Computed values

At the r²SCAN with spin–orbit coupling level, Nb3B4 (Immm) (remark: not checked against measurements) shows a G/A (ballistic) across (111) of 0.726 ×10¹⁵ S/m² and an orientation-averaged ballistic conductance per unit area of 0.709 ×10¹⁵ S/m².
At the r²SCAN with spin–orbit coupling level, monoclinic CoGe (C2/m) (remark: not checked against measurements) shows a G/A (ballistic) across (111) of 0.797 ×10¹⁵ S/m² and an orientation-averaged ballistic conductance per unit area of 0.622 ×10¹⁵ S/m².